Computed values

With GGA-PBEsol, we obtain for Al incorporated on the Zn sublattice (site 1 of 4) in Ti₃NbZn₈ (P3m1, #156) (site fraction 1/24) a N(E) within ~0.4 eV of EF of 0.801 states/eV per atom, a spin polarisation in the vicinity of the Fermi level of -10.91 %, a net μ_spin per cell of 8.461 μ_B and a maximum local spin moment of 0.969 μ_B. With HSE, we obtain for a neutral Ni monovacancy (next to 4 Fe and 8 Ni) in Fe₄Co₄Ni₅ (I4/m, #87) (periodic cell with 26 atoms) a N(E) within ~0.4 eV of EF of 0.307 states/eV per atom, a spin polarisation in the vicinity of the Fermi level of -29.61 %, a net μ_spin per cell of 46.78 μ_B and a maximum local spin moment of 3.343 μ_B. Calculations on Au incorporated on the Rh sublattice in WMoIrRh (Pmmm, #47) (site fraction 1/8) with r²SCAN yield a N(E) within ~0.4 eV of EF of 0.520 states/eV per atom. Calculations on Cd incorporated on the Sn sublattice in L12 Pt₃Sn (site fraction 1/8) with BLYP yield a N(E) within ~0.4 eV of EF of 0.419 states/eV per atom. Calculations on Ca₂Ru₃CoB₄ (P4̄m2, #115) with HSE yield a N(E) within ~0.4 eV of EF of 0.273 states/eV per atom. Calculations on TiMo₅Al₂ (P4̄m2, #115) with r2SCAN+SOC yield a N(E) within ~0.4 eV of EF of 0.595 states/eV per atom. Calculations on Rb incorporated on the Ba sublattice in BaPt₂In (P6₃/mmc, #194) (site fraction 1/8) with HSE yield a N(E) within ~0.4 eV of EF of 0.331 states/eV per atom. With r²SCAN, we obtain for neutral Hf on the Ga site in Hf₂WGa₂ (P4/mbm, #127) (periodic cell with 30 atoms) a N(E) within ~0.4 eV of EF of 0.539 states/eV per atom. With GGA-PBEsol, we obtain for Hf2In4Ga (P4/mbm) a N(E) within ~0.4 eV of EF of 0.471 states/eV per atom. With r2SCAN+D3(BJ)+SOC, we obtain for Ti₂Sn (P6₃/mmc, #194) a N(E) within ~0.4 eV of EF of 0.744 states/eV per atom. Calculations on Sb incorporated on the Co sublattice in MnCo₂Ge (Fm3̄m, #225) (site fraction 1/16) with GGA-PBEsol yield a N(E) within ~0.4 eV of EF of 0.470 states/eV per atom, a spin polarisation in the vicinity of the Fermi level of 18.34 %, a net μ_spin per cell of 41.73 μ_B and a maximum local spin moment of 3.131 μ_B. With GGA-PBEsol, we obtain for Ca5LaAg4Ga2 (P4/mmm) (middle pair) a N(E) within ~0.4 eV of EF of 0.677 states/eV per atom.